1. nickel silver oxide Ni3AgO (Pm-3m): DFT (r2SCAN) average Bader volume of Ni 10.8 Å^3, average Bader volume of Ag 16.7 Å^3, average Bader volume of O 7.7 Å^3
2. Ni-Au-Ga compound Ni5AuGa4 (P4/mmm): DFT (r2SCAN) unscreened free-electron (Drude) plasma energy 6.27 eV, minimum unscreened plasma energy over polarizations 5.81 eV, position of the lowest plasmon resonance 14.31 eV, plasmonic quality factor −ε1/ε2 at 633 nm 0.49, solar absorptivity of the opaque material 38 %, T_lum (film thickness 10 nm) 39 %
3. zirconium iridium arsenide Zr2IrAs (P21/m): DFT (r2SCAN) R at λ = 450 nm 45 %, R at λ = 550 nm 46 %, R at λ = 633 nm 47 %, R at λ = 650 nm 47 %
4. sodium manganese chromium oxide Na2Mn2CrO6 (C2): r2SCAN+U volume per atom 11.1 Å³/atom